Formula & Space group & System & Theory & Remark & Temperature for complete loss of chemical long-range order from an MLIP cluster expansion (CE) [K] \\
\hline
BaCaBi & I4/mmm & pair: Ba Ca & PET-MAD, in a cluster expansion on structures that the potential relaxed and DFT didn't & or higher & 4000 \\